Calculated properties

crystal & space group & system & functional & remark & formation energy from the elements [eV atom⁻¹] & experiment \\
\hline
rock-salt ZrC & - & - & r2SCAN+rVV10 & doubtful: it includes the strain energy of another functional's geometry & -1.08 & formation enthalpy -47 kcal/mol (single crystal, 298.15 K) \\
trigonal HfMoCN & P3m1 & - & LDA & doubtful: it includes the strain energy of another functional's geometry & -0.98 & - \\
TiNb5W2C4 & Pm & - & r²SCAN & doubtful: it includes the strain energy of another functional's geometry & -0.54 & - \\
tetragonal Hf4CN2 & I4/mmm & - & r²SCAN & doubtful: it includes the strain energy of another functional's geometry & -1.41 & - \\
Ta2Nb4O15 & Cm & - & r²SCAN & - & -2.95 & - \\
tetragonal LiGaO2 & I41/amd & - & SevenNet-l3i5 (machine-learned potential) & - & -1.93 & - \\
cubic NaCu3TiSe4 & P-43m & - & PBE & - & -0.69 & - \\
SiGeO4 & C2221 & - & PBE & doubtful: it includes the strain energy of another functional's geometry & -2.09 & - \\
In4BrClI2 & Cm & - & PBEsol & - & -0.67 & - \\
rhombohedral TaW3 & R-3m & - & LDA & doubtful: it includes the strain energy of another functional's geometry & -0.06 & - \\
NbWTe3S & - & free-standing 2D crystal & PBEsol & - & -0.41 & - \\
monoclinic HfZrGe2O8 & Pm & - & PBE & - & -2.42 & - \\
trigonal Pd3P2S8 & P-3m1 & - & r2SCAN+D3(BJ) & - & -0.45 & - \\
rhombohedral In2GaAl2As5 & R3m & - & PBEsol & - & -0.29 & - \\
monoclinic Mg2GeSnN4 & Pc & - & LDA & - & -0.87 & - \\
monoclinic ordered WS1.5Se0.5 & Cm & free-standing 2D crystal, 1 layer & PET-MAD-S 1.6+D3(BJ) (machine-learned potential) & - & -0.83 & - \\
monoclinic SnGeSi & Cm & - & PBEsol & - & 0.08 & - \\
monoclinic In3GaTeSe3 & Cm & - & optB88-vdW & doubtful: it includes the strain energy of another functional's geometry & -0.45 & - \\
tetragonal ordered Zr0.5Hf0.5N & P4/mmm & - & BLYP & doubtful: it includes the strain energy of another functional's geometry & -1.63 & - \\
orthorhombic ordered W0.5Mo0.5Te2 & Pmmn & - & r²SCAN & doubtful: it includes the strain energy of another functional's geometry & -0.18 & - \\
orthorhombic SnSiGe2O8 & Immm & - & r²SCAN & - & -2.02 & - \\
monoclinic Cu4Cd2Sn2Te7S & Cm & - & PBE+D3 & doubtful: it includes the strain energy of another functional's geometry & -0.12 & - \\
Ti6CN5 & C2/m & - & r²SCAN & - & -1.82 & - \\
RuPt & Pmn21 & - & PET-OMat-S (machine-learned potential) & - & 0.04 & - \\
orthorhombic NiSi & Pmmn & - & PBEsol & - & -0.55 & NiSi (Pnma): formation enthalpy -85.9 kJ/mol \\
Li2TaNbO6 & R3 & - & WC & doubtful: it includes the strain energy of another functional's geometry & -2.76 & - \\
MgY2GeSb & Pmc21 & - & r2SCAN+rVV10 & doubtful: it includes the strain energy of another functional's geometry & -0.88 & - \\
rhombohedral ordered Hf0.2Ti0.8N & R-3m & - & PET-MAD-S 1.6 (machine-learned potential) & - & -1.96 & - \\
monoclinic LaScO3 & C2/m & - & PBEsol & - & -3.56 & - \\
WMoO4 & Cm & - & PBE & doubtful: it includes the strain energy of another functional's geometry & -1.92 & - \\
trigonal CdAs2O6 & P-31m & - & PBE & doubtful: it includes the strain energy of another functional's geometry & -1.05 & - \\
cubic Ti4NiPt3Si4 & P-43m & - & PBE & - & -0.89 & - \\